Calculated properties

Within DFT (r2SCAN), AlIn<sub>5</sub>N<sub>6</sub> (P-4m2) (+2.25% biaxial strain in the (001) plane) is found to have an energy relative to the unstrained cell of 6.654 meV/atom and a mean in-plane stress, positive in tension of 3.230 GPa.
Al<sub>2</sub>Ti<sub>5</sub>C<sub>3</sub> MAX phase (+2% uniaxial strain along [1-100]) was studied in CHGNet 0.3.0 (machine-learned potential), where its energy relative to the unstrained cell equals 2.066 meV/atom and its uniaxial stress, positive in tension equals 2.579 GPa.
Within DFT-PBE, Al<sub>4</sub>Ga<sub>4</sub>N<sub>5</sub>P<sub>3</sub> (Pm) (-2.25% uniaxial strain along [001]) is found to have an energy relative to the unstrained cell of 4.664 meV/atom and a uniaxial stress, positive in tension of -4.636 GPa.
Sn<sub>4</sub>Cu<sub>9</sub>Ag<sub>3</sub> (Pm) (+3% uniaxial strain along [001]) was studied in SevenNet-l3i5 (machine-learned potential), where its energy relative to the unstrained cell equals 1.869 meV/atom and its uniaxial stress, positive in tension equals 1.252 GPa.
hexagonal lanthanum oxysulfide (+4.5% shear strain between [11-20] and [1-100]) was studied in DFT (LDA), where its energy relative to the unstrained cell equals 6.013 meV/atom and its shear stress equals 2.238 GPa.
Within PET-MAD-S 1.6 (machine-learned potential), divanadium hydride (V<sub>2</sub>H) (I4<sub>1</sub>/amd) (-2% biaxial strain in the (100) plane) is found to have an energy relative to the unstrained cell of 8.410 meV/atom and a mean in-plane stress, positive in tension of -7.228 GPa.
Ruddlesden-Popper Zr<sub>2</sub>Ba<sub>3</sub>S<sub>7</sub> (I4/mmm) (-2.4% biaxial strain in the (001) plane) was studied in PET-MAD-S 1.6 (machine-learned potential), where its energy relative to the unstrained cell equals 14.50 meV/atom and its mean in-plane stress, positive in tension equals -3.793 GPa.
Within DFT (r2SCAN), AlGaN<sub>2</sub> (R3m) (+3% biaxial strain in the (11-20) plane) is found to have an energy relative to the unstrained cell of 26.85 meV/atom and a mean in-plane stress, positive in tension of 12.66 GPa.
WMo3N2 (Cm) (-1.5% biaxial strain in the (001) plane) was studied in PET-OMAD-S (machine-learned potential), where its energy relative to the unstrained cell equals 9.968 meV/atom and its mean in-plane stress, positive in tension equals -8.957 GPa.
NiPtGeSi (P2<sub>1</sub>/m) (-2.25% biaxial strain in the (100) plane, other dimensions held) was studied in PET-OMAD-S (machine-learned potential), where its energy relative to the unstrained cell equals 16.98 meV/atom and its mean in-plane stress, positive in tension equals -9.145 GPa.
Within PET-OMAD-S (machine-learned potential), a two-dimensional (2D) nanosheet of lead chloride (PbCl<sub>2</sub>) (+1% uniaxial strain along a shortest lattice vector) is found to have an energy relative to the unstrained cell of 0.221 meV/atom and a uniaxial stress, positive in tension of 0.137 N/m.
Within DFT-PBE, Co<sub>8</sub>MoNbTa<sub>2</sub> (P3m1) (+2.4% biaxial strain in the (0001) plane, other dimensions held) (remark: doubtful) is found to have an energy relative to the unstrained cell of 20.19 meV/atom.
Within DFT (LDA), MoW<sub>2</sub>NbSi<sub>8</sub> (P2/m) (+2.25% biaxial strain in the (010) plane) (remark: doubtful) is found to have an energy relative to the unstrained cell of 17.38 meV/atom.
In<sub>7</sub>Cu<sub>2</sub>Ag<sub>2</sub>Au (P2) (-2% biaxial strain in the (001) plane) was studied in DFT-PBEsol (remark: doubtful), where its energy relative to the unstrained cell equals 5.662 meV/atom.
MgSiO3 (R3c) (-2.4% biaxial strain in the (0001) plane) was studied in MACE-MPA-0 (machine-learned potential), where its energy relative to the unstrained cell equals 17.67 meV/atom and its mean in-plane stress, positive in tension equals -14.09 GPa.
Within PET-OMat-S+D3(BJ) (machine-learned potential), MgCd2Te3 (P3m1) (+2% biaxial strain in the (0001) plane, other dimensions held) is found to have an energy relative to the unstrained cell of 7.196 meV/atom and a mean in-plane stress, positive in tension of 1.649 GPa.
Within PET-OMat-S (machine-learned potential), AlGaIn2Sb4 (R3m) (+1% biaxial strain in the (0001) plane) is found to have an energy relative to the unstrained cell of 1.780 meV/atom and a mean in-plane stress, positive in tension of 0.846 GPa.
Ti3Nb2N5 (R-3m) (+0.8% biaxial strain in the (10-10) plane) was studied in PET-OMAD-S (machine-learned potential), where its energy relative to the unstrained cell equals 1.913 meV/atom and its mean in-plane stress, positive in tension equals 3.837 GPa.
Within DFT (LDA), chalcopyrite cadmium germanium arsenide (I-42d) (+1.5% biaxial strain in the (001) plane) is found to have an energy relative to the unstrained cell of 2.826 meV/atom and a mean in-plane stress, positive in tension of 1.219 GPa.
Si<sub>3</sub>GeSn<sub>2</sub> (Imm2) (+1.5% biaxial strain in the (001) plane, other dimensions held) was studied in DFT-PBEsol, where its energy relative to the unstrained cell equals 5.022 meV/atom and its mean in-plane stress, positive in tension equals 2.162 GPa.
Within PET-MAD-S 1.6 (machine-learned potential), moissanite-6H (silicon carbide) (+0.5% uniaxial strain along [11-20]) is found to have an energy relative to the unstrained cell of 0.344 meV/atom and a uniaxial stress, positive in tension of 2.116 GPa.
Si2GeSn (Pm) (+3% biaxial strain in the (010) plane) was studied in DFT (r2SCAN), where its energy relative to the unstrained cell equals 20.58 meV/atom and its mean in-plane stress, positive in tension equals 4.379 GPa.
Within DFT-PBEsol, Ti<sub>2</sub>ZrPb<sub>3</sub>O<sub>9</sub> (Pm) (+1.6% uniaxial strain along [001]) is found to have an energy relative to the unstrained cell of 1.393 meV/atom and a uniaxial stress, positive in tension of 2.042 GPa.
MoW<sub>2</sub>O<sub>9</sub> (Cmmm) (+1% biaxial strain in the (010) plane) was studied in vdW-DF-cx, where its energy relative to the unstrained cell equals 4.440 meV/atom and its mean in-plane stress, positive in tension equals 4.603 GPa.
Within DFT-PBEsol, Ca3Pb (Pm-3m) (+1% biaxial strain in the (110) plane) is found to have an energy relative to the unstrained cell of 1.243 meV/atom and a mean in-plane stress, positive in tension of 0.706 GPa.
Within PET-OMat-S+D3(BJ) (machine-learned potential), a two-dimensional (2D) nanosheet of SnSiS<sub>2</sub>Se<sub>2</sub> (+2.4% biaxial strain in its plane) is found to have an energy relative to the unstrained cell of 12.59 meV/atom and a mean in-plane stress, positive in tension of 2.156 N/m.
Ag2CuSn (P21/m) (+2% biaxial strain in the (001) plane) was studied in DFT (r2SCAN) (remark: doubtful), where its energy relative to the unstrained cell equals 2.845 meV/atom.
AlGa<sub>3</sub>N<sub>4</sub> (Pm) (-1.2% uniaxial strain along [010]) was studied in GFN1-xTB (tight binding), where its energy relative to the unstrained cell equals 0.834 meV/atom and its uniaxial stress, positive in tension equals -1.737 GPa.
Within DFT-PBE, 3C-germanium carbide (+2% biaxial strain in the (001) plane) is found to have an energy relative to the unstrained cell of 9.999 meV/atom and a mean in-plane stress, positive in tension of 6.439 GPa.
Within DFT (r2SCAN), scandium tantalate (ScTaO<sub>4</sub>) (Cmc2<sub>1</sub>) (+2.4% uniaxial strain along [100], other dimensions held) is found to have an energy relative to the unstrained cell of 6.032 meV/atom and a uniaxial stress, positive in tension of 6.683 GPa.
Within PET-OMat-S (machine-learned potential), Hg<sub>5</sub>S<sub>2</sub>Se<sub>2</sub>Te (Imm2) (+3% shear strain between [010] and [100]) is found to have an energy relative to the unstrained cell of 0.718 meV/atom and a shear stress of 0.245 GPa.
Sn<sub>3</sub>CaSe<sub>2</sub>S<sub>2</sub> (P4/mmm) (-2% biaxial strain in the (001) plane) was studied in DFT-PBEsol, where its energy relative to the unstrained cell equals 10.26 meV/atom and its mean in-plane stress, positive in tension equals -3.492 GPa.